Computed values

scheelite-type NaO4I (I4_1/a), (001) surface, film thickness 11.4 Å by HSEsol → calculated smallest valence-to-conduction band gap at the same k-point 4.019 eV